Simulation summary

Task: estimate the r²SCAN+rVV10 result for Cs adatom on a free-standing h-BN monolayer with a 21.8° 5-7 grain boundary with N-N bonds (where the adatom comes to rest from above, 2D periodic sheet model with 96 atoms) (remark: the cell has a second, opposite boundary).
Answer: HOMO energy relative to the vacuum level on the atom's side -2.31 eV and bottom empty electronic level, measured from the vacuum level on the side where the atom sits -2.25 eV

Q: What does HSE06+rVV10 on r²SCAN+rVV10 geometries give for one Hf atom on free-standing monolayer 1H-WSe2 with two neighbouring Se vacancies in the upper face (where it lands from above, in a periodic sheet of 79 atoms)?
A: The HOMO energy relative to the vacuum level on the atom's side is -5.20 eV and the bottom empty electronic level, measured from the vacuum level on the side where the atom sits is -3.72 eV.

Task: estimate the HSE06+rVV10 on r²SCAN+rVV10 geometries result for InSe monolayer, free-standing, with one top-side Se point vacancy and one Y atom (where the adatom comes to rest from above, 2D periodic sheet model with 63 atoms).
Answer: HOMO energy relative to the vacuum level on the atom's side -4.85 eV and bottom empty electronic level, measured from the vacuum level on the side where the atom sits -3.95 eV

Q: What does r²SCAN+rVV10 give for Na single atom on free-standing 1L 1H-MoS2 with an opposite-face S divacancy at minimum separation, at 4% biaxial tensile strain (adsorption site, 79-atom periodic sheet)?
A: The HOMO energy relative to the vacuum level on the atom's side is -5.18 eV and the bottom empty electronic level, measured from the vacuum level on the side where the atom sits is -4.59 eV.

Q: What does HSE06+rVV10 on r²SCAN+rVV10 geometries give for one Cd atom on free-standing monolayer h-BN with a 21.8° tilt boundary of pentagons and heptagons, with N-N bonds (where it lands from above, in a periodic sheet of 96 atoms) (remark: the cell has a second, opposite boundary)?
A: The HOMO energy relative to the vacuum level on the atom's side is -5.92 eV and the bottom empty electronic level, measured from the vacuum level on the side where the atom sits is -1.84 eV.

Q: What does HSE06+rVV10 on r²SCAN+rVV10 geometries give for Pt single atom on free-standing 1L 1H-MoS2 with an opposite-face S divacancy at minimum separation, at 2% biaxial tensile strain (adsorption site, 79-atom periodic sheet)?
A: The HOMO energy relative to the vacuum level on the atom's side is -6.12 eV and the bottom empty electronic level, measured from the vacuum level on the side where the atom sits is -4.69 eV.

Task: estimate the r²SCAN+rVV10 result for one magnesium atom on an unsupported 1T-HfSe2 monolayer with two selenium vacancies, one on each side, at the closest possible distance (adsorption site, 46-atom periodic sheet) (remark: the spin state depends on the k-mesh).
Answer: HOMO energy relative to the vacuum level on the atom's side -4.61 eV and bottom empty electronic level, measured from the vacuum level on the side where the atom sits -4.47 eV

Task: estimate the HSE06+rVV10 on r²SCAN+rVV10 geometries result for one Sc atom on free-standing monolayer 1H-WSe2 with O in place of one Se of the upper face (where it lands from above, in a periodic sheet of 81 atoms).
Answer: HOMO energy relative to the vacuum level on the atom's side -3.90 eV and bottom empty electronic level, measured from the vacuum level on the side where the atom sits -3.29 eV